compound & space group & case & method & remark & result \\
\hline
clean (001) surface of germanium with 2×1 periodicity & - & reaction GeH3SiH3(g) → GeH2SiH3* + H* (dissociative adsorption) at neighbouring atoms of two dimers in one row (bare Ge and bare Ge), slab model with a 2.56 nm² lateral cell & HSE06-D3(BJ)//r²SCAN+rVV10 & not checked against measurements & ΔE$_{ads}$ before reaction (negative if bound) -0.78 eV; overall reaction energy, from the separated reactants to the product -1.75 eV \\
a-In–Ga–Zn–O with cation ratio In:Ga:Zn = 2:1:3 & - & Zn atom (bonded to 5 O; 3.31 Å from the defect) at an O vacancy holding one H (charge -1; as H on metal; the missing O was bonded to 2 In and 1 Ga; nearest metals In at 1.9 Å, Ga at 1.9 Å, In at 2.4 Å, Zn at 2.6 Å and Zn at 3.3 Å) & HSE06 on r²SCAN geometries & such values missed their lab check; a learned potential made the glass; it may ionize in a larger cell; metals trap two of the electrons, and in HSE06 such forms are almost never as stable as charge +1; the sign means little, as η is near 1 & ⁶⁷Zn quadrupole coupling constant (C_Q) -23.9 MHz \\
Si(CH$_3$)(OCH$_3$)$_3$ + CH$_3$OH → Si(OCH$_3$)$_4$ + CH$_4$ (gas-phase protonolysis) & - & - & r²SCAN-D4//ωB97X-D3(BJ) & the same calculation in ωB97M-V missed its lab check on activation energies & activation enthalpy at 298 K relative to the separated reactants on the singlet surface 141.9 kJ mol⁻¹ \\
initially adsorbate-free Cu(111) slab with I added at an areal density of 1.5 nm⁻² & - & recoil ejection of CuI from the surface, kick along the outward normal to the group CuI as a whole with ligands that it shared with its neighbours, which has 9 Cu-Cu and 2 I-Cu bonds to the surface and whose Cu lies 2.22 Å below the highest atom, 0.66 nm² cell at 0 K & r²SCAN+rVV10 on r²SCAN geometries & the same calculation in r2SCAN missed its lab check on differences between elements' cohesive energies & rigid separation energy of neutral CuI from the surface (no atoms relaxed) 5.32 eV \\
gaseous InF2(NH2) & - & name: amidodifluoroindium & binary-encounter-Bethe (BEB) theory on G0W0 levels//ωB97X-D3(BJ) & not checked against measurements & electron ionization (EI) cross-section peak energy 102 eV \\
m-HfO$_2$($\bar{1}$11) fluorinated to 18.3 F atoms/nm² & - & one impact of a neutral 25 eV Ne atom, impinging along the normal, aimed 0.1 Å from the highest Hf, with the line 0.54 Å from an F atom 1.8 Å over the top and 0.10 Å from an Hf atom in the top level, surface at 0 K & r²SCAN molecular dynamics & one trajectory, not a mean & largest depth attained by Ne along the inward normal from the uppermost host atom (negative above it) -1.74 Å; minimum projectile–F separation during the impact 1.30 Å; minimum projectile–Hf separation during the impact 2.35 Å; minimum projectile–O separation during the impact 1.87 Å; energy of the most energetic O recoil in the target 0.92 eV; energy of the most energetic Hf recoil in the target 0.72 eV \\
reaction Ru(cymene)(tmm)* → Ru(tmm)* + cymene* on Ru(0001) precovered with 10.1 H per nm² & - & 1.59 nm² cell, cymene: p-cymene, tmm: trimethylenemethane & r²SCAN+rVV10//rev-vdW-DF2 & the same calculation in rev-vdW-DF2 missed its lab check on clean surfaces' barriers; the search may have missed a lower arrangement of the layer; DFT didn't follow the whole path & forward barrier E$_a$,fwd, referenced to the adsorbed reactant 1.02 eV \\
surface-hydroxylated α-Al$_2$O$_3$(0001) with bridge-bonded OH at an areal density of 15.3 nm⁻² & - & band of the antisymmetric Al-C stretch of CH3 bonded to Al (one mode per cell) at the reacting site after the step O-SiMe3* + AlMe3 → O-AlMe2* + SiMe4 (earlier: SiMe3(NMe2) binds at O-H and loses NMe2 as HNMe2), computational cell 1.4 nm² in area & r²SCAN+rVV10 & the product may have lower forms & mean bond length ⟨r⟩ of the stretching bonds 1.996 Å; axial component of the bond's Cartesian interatomic force constant 10.2 eV/Å² \\
solid C7H20BNSi (SMILES [BH3-][N+]1([Si](C)(C)C)CCCC1) & - & molecular crystal, space group P21/c, 4 formula units per primitive cell & PBE0-D4//rev-vdW-DF2 & the same calculation in rev-vdW-DF2 missed its lab check on differences between like compounds; melting and decomposition are ignored & common logarithm of the equilibrium vapor pressure in Pa at 25 °C 1.4; common logarithm of the equilibrium vapor pressure in Pa at 50 °C 2.6; common logarithm of the equilibrium vapor pressure in Pa at 100 °C 4.3; common logarithm of the equilibrium vapor pressure in Pa at 150 °C 5.7; temperature at which the vapour pressure of the solid reaches 1 Torr 313 K \\
cubic AlSc & Pm$\bar{3}$m & vacancy-mediated gallium diffusion, replacing aluminum, with an aluminum-site vacancy as its partner & optB86b-vdW on r²SCAN geometries & the same calculation in r2SCAN missed its lab check; the whole cell distorts, so it may depend on the cell's size; an upper bound & Q at fixed vacancy concentration 2.41 eV \\
H diffusion along the coincidence interface of Cu(111) with Ta-terminated WC-type TaN(0001) & - & coincidence-site match of 4:3 surface cells, θ = 30°, TaN strain -0.6%, -0.6% & PBEsol & the same calculation in r2SCAN missed its lab check; an idealized interface & segregation energy from the energetically most favorable site in bulk copper (negative if exothermic) -0.56 eV \\
Au_5/TiO$_2$(110) (rutile, clean surface) & - & prior to any reaction with the substrate & r²SCAN+rVV10 & this method missed its lab check; depends on the slab's thickness & flat-lying to heaped or upright conversion energy 0.33 eV \\
Mg in place of Ti at the coincidence-lattice heterointerface of C54 TiSi$_2$(001) and Si-terminated 3C-SiC(111) & - & substituting on the most compressed Ti site, one solute atom per 0.59 nm², matched at 3:7 surface cells, rotated by 10.7°, SiC strained by 1.6% and 1%, with a the shortest axis and c the longest & r²SCAN & not checked against measurements; an idealized interface, with no sites tried inside the SiC & segregation energy E$_{seg}$ (zero: solute substituting in bulk TiSi$_2$, negative: bound) -0.46 eV \\
GaN & - & Ta$_{\mathrm{Ga}}$ defect, charge +1, spin 1/2, about Cs symmetry, nucleus: Ga with 4 N at 1.92 to 1.96 Å, 3.27 Å from the atom with the most spin, mean of 2 alike & r²SCAN on HSE06 geometries & - & ⁶⁹Ga quadrupole coupling constant 11.5 MHz; net unpaired spin inside the atomic Voronoi polyhedron 0.016 electrons \\
ZrHfO$_4$ & Pc & Si$_{\mathrm{Hf}}$–V$_{\mathrm{O}}$, O site, CN = 2 Hf + 1 Zr, ⟨d⟩ = 2.11 Å, M = 0 μB (q = 0) and 1 μB (q = -1), metastable geometry for q = -1 & HISS & it has rearranged away from the named sites; such values missed their lab check & vertical optical ionization energy, electron to the conduction band, initial charge state -1 1.69 eV \\
monoclinic Al$_7$GaN$_8$ & Cm & Pb$_{\mathrm{Al}}$ defect, ordered alloy, Wyckoff position 2a, coordinated by 4 N at an average distance of 1.90 Å & DD-RSH-CAM & spin-orbit coupling matters here, and is left out; a charge may not be stable; this method missed its lab check & (0/+1) thermodynamic transition level above the valence band edge 4.01 eV; (0/+1) thermodynamic transition level below the conduction band edge 1.98 eV; (-1/0) thermodynamic transition level above the valence band edge 4.20 eV; (-1/0) thermodynamic transition level below the conduction band edge 1.79 eV \\
orthorhombic IrSi & Pnma & interstitial iodine (I$_{\mathrm{i}}$) diffusion, in its stable configuration I displaces Si and occupies its site, along [001], where diffusion is fastest & RPBE + harmonic transition-state theory on rescaled r²SCAN geometries and vibrations & not checked against measurements; the lowest interstitial has a host atom off its site, which may take a high barrier to reach; the small cell strains the interstitial, raising its energy; the small cell strains the saddle, raising its energy; one saddle of the network is mostly a move of host atoms, with an assumed prefactor; a lower path may have been missed; most of the impurity would be trapped at vacancies, so a measured diffusivity would be lower; reaching this path from the most stable site may cost more & log₁₀ D (D in m²/s) at 100 °C -40.8; log₁₀ D (D in m²/s) at 400 °C -25.8; log₁₀ D (D in m²/s) at 800 °C -18.9; apparent activation energy of the diffusion coefficient at 400 °C 2.49 eV; log10 of the diffusion pre-exponential factor D$_0$ (m²/s) at 400 °C -7.2 \\
alpha-quartz SiO2 & P3221 & S on O's site next to interstitial Li, net spin 1 μB at charge 0 and 0 μB at charge -1 & r²SCAN & one charge is never the lowest (negative U); such barriers missed their lab check, and real ones can be far lower & electron capture barrier E$_b$ (classical, CCD, initial charge state q = 0) 0.01 eV; Marcus barrier for electron capture in charge state 0 0.00 eV \\
Ge(OH)$_3$-OSiH$_3$ + H2O (aqueous Ge–O cleavage, SiGe oxide cluster model) & - & no further explicit waters, etchant at 1 mol/L, an alternative to the lowest path found, associative path & DLPNO-CCSD(T)/CBS//B3LYP-D4 plus ωB97M-V/SMD solvation & this method missed its lab check & Gibbs free energy of activation ΔG‡ at 25 °C for the greatest climb from the reactants or any previously reached minimum 122.0 kJ mol⁻¹ \\
hydroxylated bixbyite Y$_2$O$_3$ (111) slab, 3.1 bridging OH per nm², 3.1 OH per nm² replaced by Br & - & periodic surface cell, 1.94 nm² in area & HSE06//r²SCAN+rVV10 & - & energy of the highest occupied electronic state in the slab's upper half, with the vacuum level at zero -7.70 eV; LUMO level of the upper half of the slab relative to vacuum -2.14 eV \\
initially bare ZrN(100), after adsorbing 9.5 O per nm² & - & reaction 1/2 O2(g) → O(surface), 0.84 nm² cell & r²SCAN+rVV10 & not checked against measurements; a rebuilt layer, which a real surface needn't reach; the slab may be too thin & coverage-averaged reaction energy, 0 → this coverage -4.22 eV; mean ΔE$_{rxn}$ from 7.2 nm⁻² up to this coverage -3.78 eV \\
C replacing O, plus added H, near the interface of an amorphous Al$_2$O$_3$ layer on amorphous In$_3$GaZn$_2$O$_8$ & - & within non-crystalline In$_3$GaZn$_2$O$_8$, 2.3 Å from interface no. 1 & HISS & one site in one model; one charge is only metastable; the glass itself may hold the carrier; includes a wider rearrangement of the stack; its depth differs with its charge; the same calculation in HSE06 missed its lab check & Fermi level above the amorphous In$_3$GaZn$_2$O$_8$ VBM at which charge states +1 and 0 have equal formation energy 3.24 eV \\
[TeO$_2$(HO$_2$)$_2$(OH)$_2$]²⁻ anion in water & - & octahedral, singlet, ligand bound by 2 O, protonated at O ×2; ligand, in any protonation state: peroxide & ωB97M-V/SMD//B3LYP-D4 with 12 explicit outer waters & - & total intrinsic atomic orbital (IAO) charge on the outer waters -0.50 e \\
dissociation of adsorbed MoOCl$_3$ into adsorbed MoCl$_3$ and O on Cl-precovered Mo(110) (8.0 Cl atoms per nm²) & - & slab area 1.12 × 10⁻¹⁴ cm² per cell & RPBE//rev-vdW-DF2 & the layer rearranges into a higher form than its reference, and a lower one may exist; the reactant is unbound in this method, so this means little & forward barrier E$_a$,fwd, referenced to the adsorbed reactant 0.73 eV \\
ZrSiO$_4$ (amorphous) & - & one Kr atom, at one cell's bottleneck, in a ring of 5 Zr, 4 Si and 9 O atoms, centred 1.84 Å from the nearest atom of the undisturbed glass, closest contact Kr to O 2.63 Å, at the transition state & r²SCAN+rVV10 & a learned potential made the glass; bonds of the glass change & rigid-host harmonic ω$_{max}$ of the guest 200 cm-1; 2nd highest harmonic eigenfrequency of the guest with the glass immobilised 100 cm-1 \\
GaAs & - & Hf$_{\mathrm{Ga}}$ defect, charge 0, spin 1/2, about D2 symmetry, nucleus: As with 4 Ga at 2.45 to 2.46 Å, 6.2 Å from the atom with the most spin, mean of 4 alike & r²SCAN on HSE06 geometries & another electronic state than HSE06's & quadrupole coupling constant e²qQ/h of ⁷⁵As -2.84 MHz; net unpaired spin inside the atomic Voronoi polyhedron 0.000 electrons \\
oxygen vacancy with an added fluorine atom near the interface of monoclinic HfO$_2$(001) deposited on amorphous SiO$_2$ & - & within non-crystalline SiO$_2$, 2.0 Å from interface no. 1 & TASK & one site in one model; one charge is only metastable; the passivant doesn't stay bonded at the defect; the same calculation in HSE06 missed its lab check & height of the +1/0 charge-state transition level above the valence band maximum of monoclinic HfO$_2$ 5.61 eV \\
a-InGaZnO$_4$ & - & In atom (bonded to 5 O; to 6 O without the defect; 2.17 Å from the defect) at an O vacancy with one H 3.5 Å away (charge -1; as H on metal; the missing O was bonded to 3 In and 1 Ga; the metals nearest to the vacant site are In at 1.6 Å, In at 1.8 Å, In at 2.2 Å, Zn at 3.5 Å and Ga at 3.6 Å) & r²SCAN & not checked against measurements; a learned potential made the glass; metals trap two of the electrons, and in HSE06 such forms are almost never as stable as charge +1; without the cell's charged background, about 0.2 eV higher per unit of positive charge; with the core hole its sign may differ & In 1s binding energy shift in the initial-state approximation, relative to the In mean in the pristine film 0.01 eV; In 1s binding energy shift in the initial-state approximation, relative to the same atom without the defect 0.27 eV \\
α-As$_2$Te$_3$ & C2/m & Ba$_{\mathrm{As}}$ defect, at the 4i position with 3 Te nearest neighbours at 2.67 Å on average & HSE06 & a lower state may be missing; a charge may not be stable; a further charge may be stable; this method missed its lab check & upper limit of the stable charge-state range 1 e; q$_{min}$ (lowest stable charge state) -1 e \\
4H-SiC & - & S$_{\mathrm{C}}$–N$_{\mathrm{i}}$, lowest-energy configuration for each charge state & HSE06 & it may have changed its form; not checked against measurements & formation enthalpy change of the defect in charge state +1 with -2% equibiaxial strain in the (001) plane, Fermi energy at the valence-band edge 1355 meV \\
a-In–Ga–Zn–O with cation ratio In:Ga:Zn = 3:2:1 & - & Ga atom (bonded to 4 O; 3.53 Å from the defect) at an O vacancy (charge +2; the missing O was bonded to 1 In, 2 Ga and 1 Zn; nearest metals In at 2.3 Å, Ga at 2.3 Å, Ga at 2.4 Å, Zn at 2.9 Å and Ga at 3.0 Å) & r²SCAN & such values missed their lab check; a learned potential made the glass & quadrupole interaction constant C_Q of the ⁷¹Ga nucleus 11.7 MHz; electric field gradient asymmetry parameter 0.89 \\
surface reaction CH$_3$N(CH$_3$)CH$_2$CH$_2$NCH_ads → CH$_3$N(CH$_3$)CH$_2$CH$_2$N_ads + CH_ads on Ni$_2$Al$_3$(10$\bar{1}$1), Al termination & - & - & RPBE//rev-vdW-DF2 & - & forward barrier E$_a$,fwd, referenced to the adsorbed reactant 1.24 eV \\